Computed values

Compound & Symmetry & System & Method & Remark & Result \\
\hline
Zn2SnGeO6 & No. 146 & uniaxial strain ∥ [0001]: +3% & PBEsol & - & theoretical direct gap E_g,dir 1.179 eV \\
InAlS3 & No. 194 & under 6 GPa pressure & PBE & without LO-TO splitting & highest optical phonon frequency at Γ 478 1/cm \\